compound & space group & functional & result \\
\hline
RbSeO2Cl & P21/m & r2SCAN & quadrupole coupling size (O) 7.20 MHz; highest NQR line (O) 1.97 MHz \\
RbCrP2Se2S5 & C2 & r²SCAN+rVV10 & quadrupole coupling size (Cr) 0.597 MHz; highest NQR line (Cr) 0.299 MHz; field gradient Vzz (P) 3.15 ×10²¹ V/m²; field gradient's asymmetry (P) 0.27; field gradient Vzz (Se) 41.7 ×10²¹ V/m²; field gradient's asymmetry (Se) 0.47 \\